First-principles data

With PBEsol ΔSCF on HSE06+D3(BJ) geometries, we obtain for a W atom (bonded to 5 S at 2.37 to 2.42 Å; 2.4 Å from the defect's centre; 3.0 Å into the monolayer WS2 from the other interface) at an S vacancy (charge -1; spin moment 1 μB; 1.5 Å into the monolayer WS2 from the interface) in a stack of amorphous HfO2 on single-layer WS2 (remark: atoms' shifts narrowly missed their lab check; one small model of the interface; the mean of any spin-split line) a W 4f core-level binding-energy shift relative to the mean line inside the defect-free monolayer WS2 of -0.79 eV.